First-principles data

HSE06 with independent particles gives C7H2N2S2F3 [P-1] (wavelength: 589) an electronic permittivity by independent particles on HSE06's bands of 4.02.
r2SCAN meta-GGA gives the (010) surface of Fe3Co7 [C2/m] a work function of 4.83 eV.
r2SCAN+rVV10 gives the (100) surface of KZrS2F [Pnma] an ionization energy of 3.49 eV.
HSE06 hybrid DFT predicts that ZnSr2N2 [I4/mmm] has a calculated band gap of 1.69 eV.
r2SCAN meta-GGA predicts that GaCo4Fe [C2/m] has a largest atomic moment of 3.01 μB, a magnetisation of 1.67 T, a size of the spin polarisation at Fermi level of 57 % and a lead of parallel spins over the best other order of 51.9 meV per magnetic atom.
r2SCAN meta-GGA predicts that Cd2SrP2 [P-3m1] has a formation energy of -0.75 eV per atom.
optB86b-vdW gives Zr3Te2 [I4/mmm] a density of 7.01 g/cm³, an energy above competing phases of 54 meV/atom and a states at Fermi level of 0.56 per eV per atom.
r2SCAN meta-GGA predicts that Hf3TaGa2 [Fmm2] has a magnetic moment of 0.00 μB per atom.